W(110)-(2×1)-O (θ = 1/2, 3-fold hollow sites), surface W atom (bonded to 2 O and 10 W, and to O of the adsorbate; 1.1 Å below the adsorbate-free surface's top heavy atom; one of 2 alike) beside reacted MoO2Cl2 (split into ClMoO2 (on W) and Cl (on W)), θ = 0.88 nm⁻² / r²SCAN on r²SCAN+rVV10 geometries (remark: other products may be lower) / initial-state Bader charge of W (no core hole) 0.88 e / final-state Bader charge of W, including the core-hole charge 0.33 e
clean (-111) face of HfO2 in the monoclinic phase, W atom (in Cl5W; bonded to 5 Cl, and to O of the surface) of reacted WCl6 (split into Cl5W (on Hf and O) and Cl (on Hf)), θ = 0.76 nm⁻² / r²SCAN on r²SCAN+rVV10 geometries (remark: other products may be lower; less sure, as electrons probably drifted into a level that the hole pulls down) / final-state Bader charge of W, including the core-hole charge 2.25 e / increase in the adsorbate's Bader electron population with the core hole (an overestimate of the charge transfer) 0.51
TiN (titanium nitride) (Fm-3m), cleavage through a sheet of W on Ti sites in the (100) plane, 1 W per 4 primitive 2D cells (2.79 nm⁻²), neutral cell, 2.12 Å interlayer gap at the cut, mixed Ti/N termination on both sides, unseparated crystal containing W / r2SCAN / partial charge on tungsten from Bader analysis 1.70 e / d_min(W-N) 2.148 Å / elongation along the sheet normal 0.04 Å
interstitially incorporated W in amorphous HfAl2O5, q = +4, ensemble mean over amorphous models, lowest-energy site in each / r2SCAN (remark: a learned potential made the glass) / Bader partial charge of tungsten 2.35 e / total spin moment of the cell 0.0 μB
MoC (molybdenum monocarbide) (P-6m2), diffusion of interstitial W / r2SCAN / net Bader charge of the W atom in the transition state 1.08 e / magnetic moment of W at the transition state 0 μB / relaxation volume at the saddle point 25.6 Å3 / shortest W–C separation in the transition-state geometry 1.89 Å / shortest W–Mo separation in the transition-state geometry 2.23 Å